Simulation summary

We ran r²SCAN on GaPO2S2 (space group No. 1) and found that its formation energy per atom is -1.34 eV/atom.